DFT results

Within HSE06, the point defect O$_{\mathrm{C}}$ in 4H-CSi [P6$_3$mc] (4H polytype, charge +1, spin 1/2, on the hexagonal site of C, about Cs symmetry, nucleus: C with 4 Si at 1.88 to 1.89 Å, 4.59 Å from the atom with the most spin) is found to have an isotropic ¹³C hyperfine coupling constant of 17.0 MHz, a dipolar part of the ¹³C hyperfine interaction, (A∥ − A$_{iso}$)/2 of 1.62 MHz, a net spin within the atom's Voronoi cell of 0.017 electrons, a s-projected spin magnetization within the atom's PAW sphere of 0.003 electrons and a PAW-sphere p spin population of the atom of 0.008 electrons.